With DFT (r2SCAN), we obtain for NaInGe2O6 (C2/c) a C11 of 155 GPa, a C12 of 65.2 GPa, a C13 of 50.9 GPa, a C22 of 120 GPa, a C23 of 53.3 GPa and a C33 of 199 GPa.
Calculations on cubic BaFeAl3 (Pm-3m, no. 221) with DFT (r2SCAN) yield a mean atoms-in-molecules (AIM) basin volume for Ba of 26.0 Å3, a mean atoms-in-molecules (AIM) basin volume for Fe of 32.6 Å3 and a mean atoms-in-molecules (AIM) basin volume for Al of 15.7 Å3.
Calculations on Sc4MnAg3 (P4/mmm) with DFT (r2SCAN) yield an orbital-resolved DOS at E_F for Sc 3d (eV⁻¹ per Sc atom) of 0.98, an orbital-resolved DOS at E_F for Mn 3d (eV⁻¹ per Mn atom) of 0.92 and an orbital-resolved DOS at E_F for Ag 4d (eV⁻¹ per Ag atom) of 0.061.
Calculations on monoclinic C7H11ClN2OS (C2, no. 5) with r2SCAN+rVV10 yield an electric field gradient V_zz at O of -16.5 ×10²¹ V/m², a η_Q(O) of 0.96, an O quadrupolar coupling magnitude of 10.2 MHz, a highest-frequency O NQR line of 2.72 MHz, an electric field gradient V_zz at S of -23.6 ×10²¹ V/m² and a η_Q(S) of 0.83.